Computed values

r2SCAN run on Li2 Pt1 Si2 in R3̄m, #166 finished: magnetization M = 0.00 μB per atom